| Crystal | Space group | Case | Theory | Result |
|---|---|---|---|---|
| Ga3Al2As4Sb | R3m | - | DFT (PBEsol) | lowest optical phonon frequency at Γ (imaginary shown as negative) 37.38 1/cm |
| Cs3Ag2Cl2Br3 | I4/mmm | +2% [110] uniaxial strain | hybrid DFT (HSE06) | calculated VBM–CBM gap 3.5 eV |